First-principles data

1. Ir2Rh3 intermetallic in P-1, neutral vacant rhodium site (site 1 of 3), periodic cell with 30 atoms: HSE06 D(E) averaged from about 0.4 eV below to about 0.4 eV above E_F 0.839 states/eV per atom
2. TiAuIn intermetallic in Cmcm: PBEsol (remark: doubtful: the average over energy may be far from the value at the Fermi level itself, and can even change the other way) D(E) averaged from about 0.4 eV below to about 0.4 eV above E_F 0.929 states/eV per atom